Task: estimate the HSE06 result for V3Cr5(110) surface in P4/mmm, #123 (6.1 Å thick layer) (remark: doubtful: it includes the strain energy of another functional's geometry).
Answer: surface energy per unit area 3.6 J/m2

Q: What does r2SCAN give for the (11-20) surface of Ir3Si2 in P-3m1 (7.9 Å film)?
A: The surface energy per unit area is 2.4 J/m2.

Q: What does r2SCAN give for the (110) surface of Ta3Nb4 in I4/mmm (7.0 Å film)?
A: The surface energy per unit area is 2.4 J/m2.

Q: What does HSE06 give for the (100) surface of HfNi2Cu in I4/mmm (5.6 Å film) (remark: doubtful: it includes the strain energy of another functional's geometry)?
A: The surface energy per unit area is 2.2 J/m2.